Calculated properties

| Crystal | Space group | Functional | Result |
|---|---|---|---|
| CuCa6N | C2/m | r2SCAN+rVV10 | nearest neighbours (Ca–N) 2.42 Å; nearest neighbours (Ca–Cu) 2.86 Å |
| La2GaN3 | C2/c | DFT-r2SCAN | nearest neighbours (Ga–N) 1.91 Å; nearest neighbours (La–N) 2.46 Å |
| Y4As3 | R-3m | r2SCAN+rVV10 | nearest neighbours (Y–As) 2.81 Å |
| Nb4FeS8 | P6_3/mmc | DFT-r2SCAN | nearest neighbours (Fe–S) 2.45 Å; nearest neighbours (Nb–S) 2.45 Å |
| Ca(NH2SO3)2·4H2O | C2/c | r2SCAN+rVV10 | nearest neighbours (H–O) 0.97 Å; nearest neighbours (N–H) 1.02 Å; nearest neighbours (S–O) 1.46 Å; nearest neighbours (Ca–O) 2.42 Å |
| SnMg2GeN4 | Pmn2_1 | DFT-r2SCAN | nearest neighbours (Ge–N) 1.86 Å; nearest neighbours (Mg–N) 2.05 Å; nearest neighbours (Sn–N) 2.05 Å |
| Rh2Se3 | Pbcn | DFT-r2SCAN | nearest neighbours (Rh–Se) 2.44 Å |
| RhLaGe2 | Cmcm | DFT-r2SCAN | nearest neighbours (Rh–Ge) 2.41 Å; nearest neighbours (La–Ge) 3.27 Å |
| CoNiTe4 | P2/m | r2SCAN+rVV10 | nearest neighbours (Co–Te) 2.52 Å; nearest neighbours (Ni–Te) 2.55 Å |
| Mo6BaS8 | R-3 | DFT-r2SCAN | nearest neighbours (Mo–S) 2.39 Å; nearest neighbours (Ba–S) 2.99 Å |
| antiferroelectric PZO | - | DFT-r2SCAN | nearest neighbours (Zr–O) 2.04 Å; nearest neighbours (Pb–O) 2.41 Å |
| Ba2AuAl | R3m | r2SCAN+rVV10 | nearest neighbours (Au–Al) 2.65 Å; nearest neighbours (Ba–Al) 3.45 Å; nearest neighbours (Ba–Au) 3.46 Å |
| perovskite PuCrO3 | - | DFT-r2SCAN | nearest neighbours (Cr–O) 1.96 Å; nearest neighbours (Pu–O) 2.36 Å |
| PtSrBa | C2/m | r2SCAN+rVV10 | nearest neighbours (Sr–Pt) 3.01 Å; nearest neighbours (Ba–Pt) 3.08 Å |
| NiIrO4 | I41md | DFT-r2SCAN | nearest neighbours (Ni–O) 1.88 Å; nearest neighbours (Ir–O) 1.90 Å |
| YDy2K3Te6 | C2/m | r2SCAN+rVV10 | nearest neighbours (Dy–Te) 3.09 Å; nearest neighbours (Y–Te) 3.09 Å; nearest neighbours (K–Te) 3.47 Å |
| β-dicalcium silicate | P2_1/c | DFT-r2SCAN | nearest neighbours (Si–O) 1.61 Å; nearest neighbours (Ca–O) 2.23 Å |
| NaCl-type ytterbium monosulfide | - | DFT-r2SCAN | nearest neighbours (Yb–S) 2.78 Å |
| perovskite TiYO3 | Pnma | r2SCAN+U | nearest neighbours (Ti–O) 2.03 Å; nearest neighbours (Y–O) 2.23 Å |
| rock-salt ZrC | Fm-3m | DFT-r2SCAN | nearest neighbours (Zr–C) 2.36 Å |
| Cu2SiSeS2 | Imm2 | DFT-r2SCAN | nearest neighbours (Si–S) 2.11 Å; nearest neighbours (Cu–S) 2.27 Å; nearest neighbours (Si–Se) 2.38 Å |
| CrInF3 | C2/m | r2SCAN+U+rVV10 | nearest neighbours (Cr–F) 2.03 Å; nearest neighbours (In–F) 2.28 Å |
| SnLiKTe2 | C2/m | r2SCAN+rVV10 | nearest neighbours (Li–Te) 2.74 Å; nearest neighbours (Sn–Te) 2.93 Å; nearest neighbours (K–Te) 3.64 Å |
| quadruple perovskite Sn4Cu3SrO12 | - | DFT-r2SCAN | nearest neighbours (Cu–O) 1.98 Å; nearest neighbours (Sn–O) 2.07 Å; nearest neighbours (Sr–O) 2.73 Å |